DFT results

When YGaGe₂ (P4/mmm, no. 123) is calculated with r2SCAN (remark: doubtful), the mean magnitude of the group velocity on the Fermi surface is 8.421 10⁵ m/s.

When AgAl (I4₁/amd, no. 141) is calculated with rVV10 (remark: doubtful), the mean magnitude of the group velocity on the Fermi surface is 9.139 10⁵ m/s.

When Heusler ZrAu₂In is calculated with WC (remark: doubtful), the mean magnitude of the group velocity on the Fermi surface is 7.053 10⁵ m/s.

When Y₂NiIn (P4/mmm, no. 123) is calculated with HISS (remark: doubtful), the mean magnitude of the group velocity on the Fermi surface is 7.133 10⁵ m/s.

We ran WC on alpha-VIr (Cmmm) and found that its mean magnitude of the group velocity on the Fermi surface is 2.797 10⁵ m/s.

When Ca₂AgIn (P4/mmm, no. 123) is calculated with rev-vdW-DF2 (remark: doubtful), the mean magnitude of the group velocity on the Fermi surface is 4.964 10⁵ m/s.

When Mg2InGa (P4/mmm) is calculated with PBEsol (remark: doubtful), the mean magnitude of the group velocity on the Fermi surface is 10.50 10⁵ m/s.

We ran PBEsol on Y2PdAg (P4/mmm) (remark: doubtful) and found that its mean magnitude of the group velocity on the Fermi surface is 4.678 10⁵ m/s.

When PdNiAuIn (Pmmm, no. 47) is calculated with OFR2 (remark: doubtful), the mean magnitude of the group velocity on the Fermi surface is 3.961 10⁵ m/s.

We ran r2SCAN on Al₂Y (I4/mmm, no. 139) (remark: doubtful) and found that its mean magnitude of the group velocity on the Fermi surface is 5.412 10⁵ m/s.

We ran optB86b-vdW on Li3Te (Pm-3m) (on the lattice of Ag3Te) (remark: doubtful) and found that its mean magnitude of the group velocity on the Fermi surface is 7.102 10⁵ m/s.

When Al2PSb (R-3m) is calculated with r2SCAN (remark: doubtful), the mean magnitude of the group velocity on the Fermi surface is 9.237 10⁵ m/s.

When PtAg3 (Pm-3m) (+3% uniaxial strain along [111]) is calculated with r2SCAN+SOC (remark: doubtful), the mean magnitude of the group velocity on the Fermi surface is 9.143 10⁵ m/s.

When Cu₃Pt (Pm3̄m, no. 221) is calculated with OFR2 (remark: doubtful), the mean magnitude of the group velocity on the Fermi surface is 5.126 10⁵ m/s.

When AuCu₂Sn (I4̄m2, no. 119) is calculated with LDA (remark: doubtful), the mean magnitude of the group velocity on the Fermi surface is 9.169 10⁵ m/s.

We ran HSE06 on Pd₃In (Pm3̄m, no. 221) (remark: doubtful) and found that its mean magnitude of the group velocity on the Fermi surface is 5.229 10⁵ m/s.

We ran WC on BaPtCuZn (R3m, no. 160) (remark: doubtful) and found that its mean magnitude of the group velocity on the Fermi surface is 4.670 10⁵ m/s.

When La₃Ge (Pm3̄m, no. 221) is calculated with r2SCAN (remark: doubtful), the mean magnitude of the group velocity on the Fermi surface is 3.721 10⁵ m/s.

When 1T-SiTe2 (P-3m1) (+2% uniaxial strain along [11-20], other dimensions held) is calculated with rVV10, the mean magnitude of the group velocity on the Fermi surface is 4.624 10⁵ m/s, the energy difference ΔE with respect to the unstrained lattice is 2.544 meV per atom and the uniaxial stress (+ tensile, − compressive) is 1.317 GPa.

When Cu₂NiPt (P4/mmm, no. 123) (at the lattice parameters of Cu₂NiCo) is calculated with LDA (VWN), the mean magnitude of the group velocity on the Fermi surface is 2.892 10⁵ m/s and the largest local spin magnetic moment μ_spin is 0.000 μ_B.

When Cu₃Sn (I4/mmm, no. 139) is calculated with HSE06 (remark: doubtful), the mean magnitude of the group velocity on the Fermi surface is 11.47 10⁵ m/s.

When CuAg₂Pd (I4/mmm, no. 139) is calculated with HSE06 (remark: doubtful), the mean magnitude of the group velocity on the Fermi surface is 12.54 10⁵ m/s.

We ran MS-PBEl on Mo₂RhIr (Pmmm, no. 47) and found that its mean magnitude of the group velocity on the Fermi surface is 6.225 10⁵ m/s.

We ran PBEsol on WMo (Fd3̄m, no. 227) (remark: doubtful) and found that its mean magnitude of the group velocity on the Fermi surface is 4.853 10⁵ m/s.

When Zr2PdGa (P4/mmm) is calculated with r2SCAN (remark: doubtful), the mean magnitude of the group velocity on the Fermi surface is 3.459 10⁵ m/s.

When Au₃Al (P4/mmm, no. 123) is calculated with r2SCAN (remark: doubtful), the mean magnitude of the group velocity on the Fermi surface is 11.48 10⁵ m/s.

We ran PBEsol on TiPtZnIn (F4̄3m, no. 216) (at the lattice parameters of TiNiZnIn) and found that its mean magnitude of the group velocity on the Fermi surface is 3.538 10⁵ m/s, its Drude ħω_p (rms average over x, y and z) is 4.247 eV and its orientationally averaged ρλ figure of merit is 12.76 10⁻¹⁶ Ω m².

When MoAg₃ (Pmmm, no. 47) is calculated with PBEsol (remark: doubtful), the mean magnitude of the group velocity on the Fermi surface is 3.488 10⁵ m/s.

When HfAuZnIn (F-43m) is calculated with SCAN+rVV10 (remark: doubtful), the mean magnitude of the group velocity on the Fermi surface is 5.206 10⁵ m/s.

We ran SCAN on Hf2RuRh (Fm-3m) (remark: doubtful) and found that its mean magnitude of the group velocity on the Fermi surface is 4.383 10⁵ m/s.

When AuPAs (P3m1, no. 156) is calculated with rMS-RPBEl (remark: doubtful), the mean magnitude of the group velocity on the Fermi surface is 10.00 10⁵ m/s.

When ScRhNiZn (F4̄3m, no. 216) is calculated with WC, the mean magnitude of the group velocity on the Fermi surface is 3.438 10⁵ m/s.